Relaxed structures from a DFT study of these cases:
- an Al dangling bond (backed by three N) with added NH2 near the interface of Si3N4 on the polar faces of Al0.25Ga0.75N
- an Al dangling bond (backed by three N) near the interface of Si3N4 on the polar faces of Al0.25Ga0.75N

They can include metastable forms and reference structures, such as a clean host or a free molecule. Learned potentials proposed many of the starting structures, and made any amorphous part.

A periodic cell (Al20Ga55H22N147Si50, charge +1, net moment 1 μB), relaxed in r2SCAN:
294
Lattice="11.4786 0 0 -0.4415 11.4701 0 -0.3003 -0.2072 23.7841" pbc="T T T"
H 7.261 10.318 0.014
N 10.196 1.203 0.472
N 0.041 6.633 0.537
N 9.173 4.41 0.68
N 6.989 1.984 0.769
N 3.832 2.719 0.835
N 0.748 3.525 0.838
N 6.091 5.032 0.768
N 2.126 8.901 0.825
N 10.562 9.683 0.806
N 4.303 11.084 0.777
N 1.636 0.421 0.935
N 3.1 5.808 0.944
N 8.302 7.373 0.912
N 5.243 8.045 0.898
N 7.466 10.425 0.996
Ga 8.737 2.502 1.241
Ga 10.137 7.862 1.323
Al 9.247 10.968 1.302
Ga 6.538 0.283 1.417
Ga 3.359 0.897 1.434
Al 0.403 1.681 1.351
Ga 5.69 3.191 1.394
Ga 10.949 4.875 1.398
Ga 7.837 5.577 1.444
Al 4.768 6.276 1.445
Ga 1.787 7.057 1.368
Al 0.839 10.189 1.398
Ga 2.576 4.096 1.454
Ga 6.985 8.635 1.535
Ga 3.902 9.332 1.485
N 8.789 2.519 3.244
N 9.227 10.939 3.217
N 0.358 1.758 3.262
N 5.663 3.325 3.348
N 10.964 4.849 3.306
N 10.102 7.843 3.28
N 0.862 10.077 3.307
N 6.529 0.21 3.36
N 3.492 0.957 3.376
N 2.576 4.063 3.396
N 7.824 5.551 3.363
N 4.822 6.331 3.363
N 1.737 7.113 3.358
N 6.947 8.614 3.441
N 3.898 9.321 3.408
Ga 1.684 0.446 3.905
Ga 10.095 1.243 3.927
Ga 6.996 2.016 3.921
Ga 9.201 4.291 3.942
Al 3.042 5.833 3.921
Ga 10.546 9.65 3.911
Ga 3.905 2.759 3.974
Ga 0.803 3.522 3.955
Al 6.087 5.06 3.967
Ga -0.033 6.613 3.982
Ga 8.332 7.347 3.969
Al 5.216 8.081 4.006
Al 2.139 8.857 3.981
Ga 7.455 10.435 3.955
Ga 4.347 11.143 4.019
N 2.999 5.848 5.844
N 1.696 0.461 5.876
N 10.094 1.23 5.878
N 6.984 1.96 5.889
N 3.898 2.758 5.914
N 0.775 3.55 5.909
N 9.252 4.306 5.889
N 6.106 5.048 5.853
N -0.028 6.563 5.933
N 8.335 7.363 5.905
N 5.192 8.13 5.886
N 2.168 8.849 5.881
N 10.534 9.65 5.859
N 7.422 10.455 5.906
N 4.375 11.126 5.969
Al 6.551 0.214 6.516
Ga 3.465 0.966 6.528
Ga 0.384 1.74 6.529
Ga 8.757 2.506 6.489
Ga 5.671 3.263 6.521
Ga 2.572 4.055 6.506
Al 10.981 4.808 6.507
Ga 7.873 5.562 6.489
Ga 4.774 6.323 6.512
Al 1.722 7.099 6.485
Ga 10.113 7.875 6.518
Ga 6.977 8.646 6.496
Al 3.893 9.366 6.513
Ga 0.831 10.138 6.516
Ga 9.21 10.913 6.518
N 6.546 0.217 8.423
N 8.749 2.514 8.427
N 10.988 4.797 8.406
N 7.826 5.558 8.428
N 1.729 7.097 8.38
N 6.944 8.628 8.444
N 3.921 9.329 8.406
N 3.446 1.006 8.484
N 0.417 1.703 8.503
N 5.635 3.29 8.484
N 2.615 4.011 8.471
N 4.826 6.318 8.477
N 10.106 7.91 8.461
N 0.847 10.179 8.479
N 9.212 10.909 8.467
Ga 9.197 4.314 9.016
Al 6.108 5.037 9.041
Ga -0.04 6.608 9.016
Ga 8.316 7.364 9.005
Al 5.221 8.094 9.022
Ga 4.32 11.134 9.044
Al 1.741 0.442 9.081
Ga 10.07 1.237 9.052
Ga 6.983 1.999 9.074
Al 3.903 2.757 9.074
Ga 0.841 3.525 9.091
Ga 3.02 5.817 9.081
Ga 2.15 8.864 9.108
Ga 7.434 10.409 9.075
Ga 10.565 9.694 9.162
N 9.191 4.314 10.947
N 6.128 5.007 10.944
N -0.018 6.642 10.944
N 8.343 7.385 10.919
N 5.208 8.087 10.916
N 1.739 0.44 10.959
N 10.042 1.307 10.985
N 3.908 2.767 10.987
N 2.961 5.837 11.049
N 7.444 10.416 11.045
N 4.284 11.047 10.989
N 7.038 1.985 11.056
N 0.819 3.492 11.103
N 2.167 8.82 11.085
N 10.56 9.754 11.178
Al 0.363 1.663 11.464
Ga 10.966 4.865 11.506
Ga 4.784 6.277 11.545
Ga 6.476 0.168 11.58
Al 8.787 2.577 11.563
Ga 5.674 3.231 11.598
Ga 7.865 5.626 11.57
Ga 10.099 7.909 11.588
Ga 6.986 8.604 11.553
Al 3.919 9.272 11.591
Ga 3.475 0.952 11.652
Ga 2.603 4.04 11.731
Al 1.662 7.084 11.668
Ga 9.166 11.039 11.73
Ga 0.914 10.175 11.857
N 0.292 1.021 13.134
H 3.602 1.091 13.24
N 6.098 0.033 13.422
N 8.95 2.928 13.389
N 10.781 5.204 13.442
N 6.971 8.28 13.446
N 8.062 5.766 13.497
N 4.986 6.11 13.46
N 9.986 7.818 13.488
N 1.401 7.128 13.556
N 4.05 8.693 13.556
H 1.126 1.025 13.706
H 10.992 1.177 13.745
N 5.575 3.135 13.749
N 2.978 4.246 13.687
N 9.011 0.002 13.818
N 1.554 9.815 13.842
H 6.558 3.381 13.93
H -0.026 4.543 13.857
Si 9.142 4.561 13.926
H 4.249 9.629 13.948
Si 8.389 7.415 14.004
Si 5.48 7.632 14.044
Si -0.225 6.842 14.114
Si 4.605 4.654 14.237
H 0.441 2.707 14.273
Si 2.38 8.341 14.324
H 9.306 10.96 14.356
Si 5.642 1.349 14.463
Si 6.956 11.175 14.485
Si 8.824 1.724 14.593
N 0.539 3.414 15.004
Si 0.869 10.569 15.147
N 7.26 1.384 15.179
Si 2.138 3.941 15.167
N 1.539 0.771 15.478
N 9.189 4.315 15.598
N 10.651 10.65 15.587
N 3.324 2.776 15.737
N 8.459 7.859 15.713
N 4.665 0.497 15.771
N 10.103 1.836 15.79
N 5.686 7.654 15.755
N 6.576 10.176 15.789
N -0.393 6.797 15.87
Si 10.603 3.466 16.039
N 4.721 4.843 15.962
N 2.811 8.034 16.014
Si -0.113 0.795 16.212
Si 3.046 1.174 16.164
H 9.014 5.107 16.203
N 1.946 5.281 16.264
Si 7.032 8.588 16.301
Si 9.793 7.586 16.758
Si 4.374 7.939 16.752
N 1.262 9.978 16.777
Si 5.271 10.871 16.788
H 6.431 2.077 16.941
Si 4.558 3.367 16.866
Si 0.482 5.77 17.019
Si 3.444 5.418 17.07
Si -0.374 10.183 17.198
N 4.235 9.588 17.38
N 11.074 4.214 17.472
Si 2.504 9.15 17.474
N 5.696 2.371 17.592
H 6.811 6.041 17.692
N 2.626 1.363 17.812
N 10.274 8.909 17.819
N -0.127 0.31 17.917
N 9.396 6.429 17.947
N 6.852 0.126 18.037
N 4.064 6.715 17.964
N 7.074 8.77 18.013
H 1.973 0.665 18.15
N 3.487 4.01 18.052
N 0.6 6.755 18.452
H 8.731 2.138 18.553
Si 7.924 5.989 18.653
Si 7.367 10.36 18.745
Si 2.672 2.742 18.82
Si 10.06 3.885 18.919
Si 5.917 1.275 19.029
N 9.647 2.204 18.988
N 8.354 4.424 19.199
Si 10.561 6.515 19.237
N 2.112 8.844 19.206
Si 10.354 0.683 19.317
N 8.969 10.672 19.378
Si 10.097 9.292 19.523
Si 6.498 8.126 19.582
Si 4.276 6.285 19.693
N 4.976 -0.057 19.815
N 1.289 3.027 19.826
Si 1.602 7.268 19.81
N 10.929 4.979 19.937
N 3.813 2.313 19.994
N 5.421 4.903 20.015
N 2.563 5.856 20.128
N 7.494 6.859 20.104
N 4.891 7.927 20.139
N 6.402 2.479 20.238
N 9.895 7.765 20.189
N 6.633 9.756 20.18
Si 7.114 4.047 20.303
N 2.139 0.323 20.362
Si 1.716 10.066 20.444
Si 1.12 4.654 20.479
N -0.03 9.886 20.465
Si 4.899 3.375 20.629
Si 3.77 0.745 20.658
Si 4.779 9.74 20.669
Si 1.123 1.594 20.92
N 10.985 0.931 21.017
H -0.388 10.698 20.985
Si 8.687 7.369 21.335
N 0.706 7.367 21.422
H 0.17 8.235 21.384
N 3.135 9.886 21.535
Si 7.258 10.098 21.779
N 8.363 0.287 22.018
N 7.346 4.327 22.037
N 0.774 4.831 22.189
N 9.544 6.027 22.22
N 8.2 8.747 22.177
N 4.071 0.949 22.333
N 4.508 3.656 22.277
N 5.527 10.154 22.266
H 7.56 0.828 22.366
Si 9.801 1.259 22.391
N 1.667 2.301 22.397
N 10.106 3.039 22.378
H 5.473 6.146 22.391
Si -0.166 6.243 22.508
Si 8.956 4.405 22.694
Si 5.766 4.758 22.804
Si 4.048 10.836 22.817
Si 3.422 2.419 22.902
Si 0.366 3.352 22.901
H 1.904 8.671 23.588
H 10.207 9.451 23.566
H 7.941 7.324 23.686
H 4.974 7.896 23.661

A periodic cell (Al20Ga55H22N147Si50), relaxed in r2SCAN:
294
Lattice="11.4786 0 0 -0.4415 11.4701 0 -0.3003 -0.2072 23.7841" pbc="T T T"
H 7.263 10.318 0.015
N 10.197 1.202 0.475
N 0.041 6.632 0.541
N 9.174 4.409 0.682
N 6.991 1.982 0.775
N 3.832 2.717 0.837
N 0.749 3.523 0.84
N 6.093 5.031 0.77
N 2.126 8.899 0.828
N 10.562 9.682 0.809
N 4.305 11.081 0.778
N 1.635 0.418 0.937
N 3.103 5.807 0.936
N 8.303 7.372 0.913
N 5.244 8.043 0.9
N 7.467 10.423 0.998
Ga 8.74 2.5 1.24
Ga 10.139 7.859 1.323
Al 9.248 10.968 1.303
Ga 6.537 0.28 1.417
Ga 3.359 0.895 1.431
Al 0.405 1.679 1.35
Ga 5.69 3.191 1.391
Ga 10.951 4.874 1.398
Ga 7.837 5.575 1.444
Al 4.764 6.271 1.444
Ga 1.793 7.05 1.365
Al 0.84 10.188 1.399
Ga 2.579 4.101 1.451
Ga 6.986 8.633 1.534
Ga 3.902 9.329 1.486
N 8.789 2.516 3.245
N 9.227 10.937 3.22
N 0.357 1.755 3.263
N 5.664 3.323 3.348
N 10.964 4.847 3.307
N 10.101 7.842 3.281
N 0.861 10.074 3.31
N 6.528 0.207 3.362
N 3.492 0.954 3.375
N 2.576 4.059 3.396
N 7.825 5.549 3.364
N 4.824 6.33 3.364
N 1.736 7.112 3.36
N 6.947 8.613 3.442
N 3.898 9.318 3.409
Ga 1.684 0.444 3.906
Ga 10.096 1.241 3.929
Ga 6.996 2.014 3.922
Ga 9.201 4.288 3.943
Al 3.042 5.831 3.916
Ga 10.546 9.648 3.914
Ga 3.904 2.756 3.974
Ga 0.805 3.519 3.955
Al 6.087 5.058 3.967
Ga -0.032 6.611 3.982
Ga 8.332 7.344 3.97
Al 5.216 8.078 4.006
Al 2.138 8.854 3.983
Ga 7.455 10.434 3.958
Ga 4.346 11.141 4.021
N 3 5.846 5.839
N 1.695 0.458 5.877
N 10.093 1.226 5.881
N 6.985 1.957 5.89
N 3.898 2.753 5.912
N 0.775 3.547 5.908
N 9.251 4.302 5.889
N 6.107 5.044 5.852
N -0.03 6.56 5.931
N 8.335 7.36 5.905
N 5.192 8.128 5.885
N 2.167 8.848 5.882
N 10.533 9.648 5.863
N 7.421 10.453 5.908
N 4.373 11.125 5.97
Al 6.549 0.212 6.52
Ga 3.462 0.964 6.536
Ga 0.383 1.738 6.535
Ga 8.757 2.502 6.495
Ga 5.67 3.26 6.525
Ga 2.573 4.053 6.505
Al 10.98 4.805 6.508
Ga 7.873 5.558 6.492
Ga 4.774 6.319 6.512
Al 1.722 7.094 6.484
Ga 10.113 7.872 6.522
Ga 6.976 8.642 6.498
Al 3.894 9.364 6.514
Ga 0.831 10.137 6.522
Ga 9.209 10.911 6.524
N 6.541 0.215 8.424
N 8.749 2.508 8.433
N 10.986 4.795 8.401
N 7.826 5.553 8.428
N 1.727 7.093 8.374
N 6.944 8.623 8.443
N 3.922 9.327 8.404
N 3.438 1.002 8.491
N 0.415 1.7 8.505
N 5.633 3.285 8.482
N 2.618 4.009 8.462
N 4.828 6.314 8.471
N 10.105 7.908 8.464
N 0.845 10.176 8.485
N 9.208 10.905 8.474
Ga 9.199 4.31 9.024
Al 6.107 5.032 9.047
Ga -0.039 6.602 9.021
Ga 8.315 7.358 9.011
Al 5.221 8.088 9.025
Al 1.733 0.44 9.097
Ga 10.071 1.234 9.065
Ga 6.979 1.998 9.085
Al 3.9 2.756 9.086
Ga 0.846 3.529 9.093
Ga 3.021 5.813 9.086
Ga 2.153 8.856 9.105
Ga 7.425 10.406 9.076
Ga 4.315 11.132 9.053
Ga 10.562 9.69 9.17
N 9.194 4.308 10.95
N 6.127 5 10.943
N -0.018 6.638 10.945
N 8.343 7.379 10.92
N 5.208 8.084 10.913
N 1.713 0.432 10.98
N 10.043 1.294 11.001
N 3.902 2.765 10.987
N 2.962 5.839 11.035
N 7.424 10.409 11.043
N 4.273 11.045 10.994
N 7.036 1.982 11.059
N 0.824 3.501 11.078
N 2.175 8.809 11.077
N 10.559 9.751 11.19
Al 0.361 1.689 11.476
Ga 10.972 4.857 11.519
Ga 6.462 0.173 11.593
Al 8.785 2.574 11.579
Ga 5.664 3.227 11.623
Ga 7.862 5.617 11.581
Ga 4.78 6.27 11.556
Ga 10.1 7.898 11.599
Ga 6.981 8.592 11.56
Al 3.925 9.267 11.599
Ga 3.463 0.959 11.667
Al 1.667 7.072 11.675
Ga 9.134 11.022 11.715
Ga 2.598 4.051 11.776
Ga 0.939 10.142 11.847
H 3.581 1.083 13.247
N 0.298 1.39 13.235
N 6.088 0.046 13.432
N 8.935 2.933 13.395
N 10.795 5.192 13.45
N 6.976 8.277 13.448
N 8.075 5.765 13.498
N 4.996 6.108 13.456
N 1.392 7.151 13.548
N 9.991 7.814 13.494
H 11.044 0.818 13.614
N 4.055 8.697 13.553
H 1.151 1.128 13.71
N 5.564 3.141 13.735
N 2.937 4.266 13.663
N 9.014 0.001 13.822
N 1.562 9.835 13.836
H 6.538 3.403 13.936
H -0.017 4.528 13.878
Si 9.149 4.559 13.935
H 4.255 9.63 13.95
Si 8.393 7.411 14.005
Si 5.484 7.617 14.042
Si -0.215 6.836 14.117
Si 4.538 4.657 14.217
H 0.378 2.675 14.275
Si 2.379 8.345 14.318
H 9.283 10.943 14.381
Si 5.627 1.368 14.483
Si 6.949 11.195 14.493
Si 8.837 1.735 14.605
N 0.536 3.402 15.032
Si 2.155 3.898 15.133
N 7.262 1.393 15.181
Si 0.895 10.571 15.161
N 1.556 0.763 15.488
N 9.197 4.316 15.605
N 10.664 10.662 15.567
N 3.366 2.739 15.723
N 8.462 7.856 15.714
N 4.672 0.474 15.79
N 10.087 1.837 15.825
N 5.689 7.656 15.755
N 6.585 10.179 15.791
N 4.702 4.842 15.95
N -0.388 6.791 15.873
Si 10.615 3.465 16.049
N 2.813 8.041 16.007
Si -0.096 0.814 16.2
Si 3.054 1.18 16.192
H 9.017 5.106 16.21
N 1.948 5.259 16.261
Si 7.035 8.59 16.297
Si 4.373 7.929 16.749
Si 9.798 7.581 16.755
N 1.257 9.964 16.784
Si 5.271 10.862 16.791
H 6.428 2.079 16.943
Si 4.538 3.356 16.851
Si 0.495 5.753 17.015
Si 3.439 5.402 17.062
Si -0.383 10.191 17.184
N 4.241 9.575 17.394
N 11.063 4.216 17.491
Si 2.508 9.143 17.474
N 5.698 2.378 17.597
H 6.807 6.042 17.699
N 2.626 1.351 17.835
N 10.269 8.913 17.811
N -0.136 0.309 17.908
N 9.393 6.433 17.95
N 6.856 0.123 18.041
N 4.055 6.708 17.96
N 7.078 8.769 18.012
N 3.493 4.013 18.068
H 2.049 0.621 18.226
H 8.764 2.133 18.492
N 0.602 6.752 18.452
Si 7.924 5.99 18.656
Si 7.371 10.36 18.745
Si 2.672 2.745 18.817
Si 10.059 3.886 18.927
Si 5.922 1.28 19.02
N 9.64 2.203 19.005
N 8.352 4.427 19.206
Si 10.563 6.512 19.232
N 2.113 8.842 19.212
Si 10.356 0.683 19.31
N 8.972 10.67 19.384
Si 10.102 9.292 19.516
Si 6.497 8.125 19.578
Si 4.271 6.28 19.684
N 4.977 -0.053 19.819
N 1.284 3.028 19.83
Si 1.601 7.266 19.81
N 10.924 4.983 19.949
N 3.794 2.321 20.018
N 5.424 4.908 20.029
N 2.561 5.858 20.138
N 7.495 6.863 20.107
N 4.891 7.925 20.136
N 6.395 2.48 20.243
N 9.899 7.766 20.186
N 6.634 9.754 20.18
Si 7.109 4.047 20.303
N 2.14 0.317 20.382
Si 1.717 10.062 20.45
Si 1.119 4.654 20.479
N -0.03 9.885 20.465
Si 4.894 3.378 20.628
Si 3.772 0.75 20.662
Si 4.78 9.739 20.666
Si 1.126 1.596 20.92
N 10.987 0.932 21.018
H -0.387 10.699 20.981
Si 8.69 7.372 21.331
N 0.705 7.37 21.429
H 0.165 8.235 21.387
N 3.139 9.879 21.542
Si 7.26 10.097 21.777
N 8.364 0.286 22.02
N 7.348 4.325 22.041
N 0.773 4.831 22.192
N 9.543 6.031 22.225
N 8.205 8.749 22.18
N 4.074 0.946 22.34
N 4.511 3.656 22.283
N 5.532 10.152 22.268
H 7.56 0.83 22.357
Si 9.804 1.259 22.384
N 1.668 2.301 22.402
N 10.106 3.039 22.382
H 5.477 6.15 22.399
Si -0.165 6.243 22.507
Si 8.957 4.406 22.693
Si 5.767 4.759 22.803
Si 4.05 10.831 22.816
Si 3.424 2.418 22.901
Si 0.368 3.352 22.902
H 1.903 8.67 23.59
H 10.207 9.449 23.569
H 7.944 7.322 23.686
H 4.973 7.893 23.663

A periodic cell (Al20Ga55H22N147Si50), relaxed in r2SCAN:
294
Lattice="11.4786 0 0 -0.4415 11.4701 0 -0.3003 -0.2072 23.7841" pbc="T T T"
H 7.261 10.324 0.013
N 10.192 1.204 0.475
N 0.038 6.634 0.537
N 9.17 4.41 0.68
N 6.987 1.985 0.772
N 3.828 2.72 0.835
N 0.745 3.526 0.838
N 6.089 5.034 0.767
N 2.123 8.902 0.826
N 10.559 9.684 0.807
N 4.301 11.083 0.777
N 1.632 0.421 0.935
N 3.1 5.81 0.931
N 8.3 7.375 0.911
N 5.24 8.046 0.898
N 7.464 10.427 0.997
Ga 8.736 2.503 1.24
Al 0.402 1.682 1.35
Ga 10.136 7.862 1.322
Al 9.245 10.97 1.303
Ga 6.534 0.284 1.416
Ga 3.356 0.898 1.431
Ga 5.686 3.194 1.39
Ga 2.576 4.105 1.449
Ga 10.947 4.877 1.396
Ga 7.833 5.579 1.442
Al 4.76 6.275 1.442
Ga 1.789 7.053 1.363
Al 0.837 10.191 1.398
Ga 6.982 8.636 1.533
Ga 3.899 9.332 1.485
N 8.786 2.522 3.244
N 9.224 10.942 3.218
N 0.355 1.76 3.262
N 5.661 3.329 3.346
N 10.961 4.853 3.305
N 10.099 7.846 3.28
N 0.859 10.079 3.308
N 6.526 0.212 3.36
N 3.489 0.96 3.374
N 2.573 4.065 3.394
N 7.822 5.555 3.362
N 4.821 6.335 3.362
N 1.733 7.117 3.358
N 6.944 8.618 3.44
N 3.895 9.323 3.408
Ga 1.681 0.449 3.905
Ga 10.093 1.246 3.928
Ga 6.993 2.019 3.921
Ga 9.198 4.294 3.942
Al 3.039 5.836 3.917
Ga 10.544 9.653 3.913
Ga 3.901 2.762 3.972
Ga 0.802 3.525 3.954
Al 6.084 5.064 3.966
Ga -0.035 6.616 3.982
Ga 8.329 7.35 3.969
Al 5.214 8.083 4.006
Al 2.136 8.859 3.982
Ga 7.452 10.439 3.957
Ga 4.344 11.146 4.019
N 2.997 5.853 5.84
N 1.693 0.466 5.875
N 10.091 1.234 5.878
N 6.982 1.964 5.888
N 3.896 2.763 5.911
N 0.772 3.555 5.907
N 9.249 4.311 5.888
N 6.104 5.052 5.85
N -0.032 6.567 5.931
N 8.332 7.368 5.904
N 5.19 8.135 5.885
N 2.166 8.855 5.88
N 10.531 9.655 5.86
N 7.419 10.46 5.906
N 4.372 11.131 5.968
Al 6.548 0.219 6.519
Ga 3.462 0.972 6.531
Ga 0.381 1.746 6.532
Ga 8.754 2.511 6.492
Ga 5.668 3.268 6.523
Ga 2.569 4.06 6.508
Al 10.979 4.812 6.51
Ga 7.87 5.567 6.491
Ga 4.772 6.328 6.513
Al 1.72 7.104 6.486
Ga 10.11 7.88 6.522
Ga 6.974 8.651 6.5
Al 3.891 9.371 6.515
Ga 0.829 10.144 6.521
Ga 9.207 10.918 6.522
N 6.543 0.224 8.423
N 8.745 2.52 8.428
N 10.986 4.802 8.405
N 7.824 5.564 8.427
N 1.725 7.106 8.376
N 6.942 8.635 8.444
N 3.919 9.336 8.405
N 3.443 1.014 8.482
N 0.414 1.709 8.501
N 5.632 3.296 8.48
N 2.613 4.018 8.467
N 4.825 6.325 8.472
N 10.103 7.917 8.462
N 0.844 10.187 8.48
N 9.209 10.915 8.469
Ga 9.195 4.32 9.022
Al 6.105 5.043 9.046
Ga -0.041 6.613 9.021
Ga 8.313 7.37 9.011
Al 5.218 8.1 9.027
Al 1.739 0.45 9.086
Ga 10.067 1.243 9.057
Ga 6.978 2.008 9.083
Al 3.9 2.767 9.082
Ga 0.842 3.532 9.101
Ga 3.018 5.825 9.086
Ga 2.148 8.871 9.115
Ga 7.43 10.417 9.084
Ga 4.317 11.142 9.05
Ga 10.562 9.701 9.171
N 9.189 4.321 10.949
N 6.125 5.013 10.941
N -0.021 6.649 10.944
N 8.341 7.391 10.921
N 5.206 8.097 10.915
N 1.736 0.449 10.96
N 10.038 1.314 10.986
N 3.904 2.779 10.982
N 2.957 5.851 11.036
N 4.28 11.056 10.99
N 7.034 1.994 11.058
N 0.815 3.497 11.102
N 2.164 8.832 11.086
N 7.439 10.424 11.05
N 10.557 9.761 11.181
Al 0.361 1.671 11.47
Ga 10.967 4.87 11.514
Ga 6.47 0.179 11.591
Al 8.783 2.584 11.568
Ga 5.664 3.239 11.619
Ga 7.858 5.631 11.578
Ga 4.777 6.282 11.553
Ga 10.098 7.914 11.595
Ga 6.982 8.61 11.561
Al 3.918 9.281 11.6
Ga 3.473 0.971 11.656
Al 1.663 7.092 11.674
Ga 9.162 11.047 11.741
Ga 2.598 4.06 11.771
Ga 0.913 10.188 11.874
N 0.279 0.997 13.129
H 3.603 1.099 13.243
N 6.078 0.043 13.428
N 8.954 2.931 13.391
N 10.792 5.205 13.447
N 6.973 8.284 13.45
N 8.073 5.769 13.497
N 4.997 6.115 13.454
N 9.986 7.824 13.492
N 1.39 7.157 13.55
N 4.052 8.701 13.557
H 1.109 1.012 13.709
H 10.976 1.158 13.736
N 5.561 3.145 13.73
N 2.943 4.269 13.656
N 8.994 0.01 13.823
N 1.564 9.838 13.845
H 6.534 3.4 13.94
H -0.012 4.548 13.865
Si 9.15 4.564 13.927
Si 8.39 7.418 14.004
Si 5.481 7.624 14.042
H 4.253 9.636 13.953
Si -0.218 6.85 14.114
Si 4.543 4.662 14.21
H 0.428 2.691 14.274
Si 2.377 8.351 14.321
H 9.285 10.965 14.363
Si 5.601 1.363 14.473
Si 6.935 11.192 14.493
Si 8.809 1.734 14.601
N 0.545 3.394 15.003
Si 2.17 3.898 15.124
N 7.24 1.398 15.178
Si 0.87 10.577 15.152
N 1.527 0.775 15.486
N 9.197 4.312 15.597
N 10.647 10.645 15.589
N 3.361 2.73 15.718
N 8.458 7.859 15.715
N 4.655 0.466 15.788
N 10.092 1.831 15.795
N 5.684 7.655 15.755
N 6.574 10.179 15.792
N 4.694 4.837 15.945
N -0.393 6.794 15.871
Si 10.612 3.458 16.033
N 2.806 8.037 16.011
Si -0.117 0.794 16.215
Si 3.035 1.173 16.19
H 9.024 5.101 16.206
N 1.94 5.25 16.251
Si 7.029 8.59 16.297
Si 4.368 7.925 16.75
Si 4.531 3.349 16.847
Si 9.794 7.582 16.756
N 1.261 9.98 16.783
Si 5.26 10.86 16.791
H 6.417 2.071 16.939
Si 0.491 5.754 17.008
Si 3.432 5.397 17.058
Si -0.377 10.181 17.197
N 4.237 9.57 17.397
N 11.067 4.205 17.474
Si 2.504 9.144 17.471
N 5.689 2.372 17.594
H 6.804 6.04 17.693
N 2.617 1.347 17.834
N 10.274 8.904 17.821
N -0.143 0.303 17.919
N 9.391 6.425 17.945
N 6.849 0.12 18.041
N 4.049 6.701 17.959
N 7.075 8.766 18.012
N 3.484 4.008 18.062
H 2.041 0.618 18.227
N 0.599 6.744 18.448
H 8.734 2.131 18.534
Si 7.92 5.986 18.651
Si 7.363 10.356 18.745
Si 2.666 2.741 18.814
Si 10.055 3.88 18.915
Si 5.914 1.276 19.019
N 9.636 2.199 18.997
N 8.347 4.421 19.198
Si 10.559 6.508 19.229
N 2.105 8.839 19.21
Si 10.347 0.677 19.317
N 8.964 10.665 19.387
Si 10.095 9.287 19.522
Si 6.491 8.121 19.577
Si 4.266 6.275 19.681
N 4.97 -0.057 19.817
N 1.278 3.023 19.828
Si 1.598 7.261 19.806
N 10.92 4.975 19.938
N 3.79 2.317 20.014
N 5.419 4.903 20.024
N 2.557 5.853 20.136
N 7.49 6.858 20.103
N 4.885 7.92 20.134
N 6.391 2.476 20.24
N 9.894 7.758 20.186
N 6.626 9.75 20.179
Si 7.104 4.044 20.299
N 2.133 0.313 20.382
Si 1.114 4.65 20.475
N -0.036 9.88 20.471
Si 1.711 10.058 20.45
Si 4.89 3.374 20.626
Si 3.765 0.747 20.66
Si 4.774 9.735 20.665
Si 1.119 1.593 20.92
N 10.98 0.928 21.021
H -0.393 10.695 20.987
Si 8.684 7.365 21.33
N 0.702 7.366 21.424
H 0.163 8.231 21.383
N 3.134 9.876 21.541
Si 7.254 10.093 21.776
N 8.359 0.282 22.021
N 7.343 4.323 22.037
N 0.766 4.829 22.187
N 9.539 6.026 22.222
N 8.199 8.744 22.177
N 4.068 0.945 22.338
N 4.507 3.654 22.28
N 5.526 10.149 22.267
H 7.555 0.824 22.361
Si 9.798 1.257 22.387
N 1.663 2.299 22.401
N 10.101 3.036 22.381
H 5.473 6.148 22.393
Si -0.17 6.241 22.505
Si 8.952 4.404 22.692
Si 5.763 4.758 22.8
Si 4.045 10.831 22.815
Si 3.419 2.418 22.9
Si 0.363 3.351 22.9
H 1.901 8.673 23.589
H 10.205 9.453 23.567
H 7.94 7.327 23.684
H 4.97 7.897 23.661
